First-principles data

We ran r2SCAN+rVV10 on rock salt AlN with Mg on 12.5% of the cation sites and Hf on 12.5% of the cation sites (stress-free, one quasi-random Al36Mg6Hf6N48 cell) (remark: the same calculation in HSE06 missed its lab check) and found that its calculated band-gap energy (counting any defect levels) is 2.4 eV.
We ran DD-PBE0 on r2SCAN+rVV10 geometries on anatase-phase TiO2 with tantalum substituting for 4 of the titanium atoms and 1 titanium vacancy in 16 formula units (lowest-energy config. found, stress = 0, SG P-4m2) (remark: not checked against measurements) and found that its calculated band-gap energy is 3.4 eV.